Simulation summary

β-Ga2O3 (space group C2/m), vacancy of O, in its lowest form at each charge by r²SCAN (remark: not checked against measurements) → relaxation volume in charge state 0 -2.7 Å3, strain derivative of the formation energy in charge state 0 under tensile biaxial strain in the (001) plane 86 meV/%, strain derivative of the defect formation energy under uniaxial tension along [100], charge state 0 -40 meV/%
baddeleyite-type HfO2, Mn_Hf, global-minimum configuration found for each charge state by r²SCAN (remark: not checked against measurements) → relaxation volume in charge state 0 -5.0 Å3